## HfO2 (hafnium oxide) (Pca21, orthorhombic), defect pair of a Ti-on-Hf substitution and a vacant O site, charge +1, spin 1/2, on the O site with 4 Hf at a mean 2.18 Å, about C1 symmetry, nucleus: O with 2 Hf at 2.03 to 2.09 Å and 1 Ti at 2.04 Å, 2.04 Å from the atom with the most spin
r2SCAN on HSE06 geometries results
remark: the electron may be partly the host's own
¹⁷O NQCC: 1.38 MHz
integrated spin magnetization in the atom's Voronoi volume: 0.014 electrons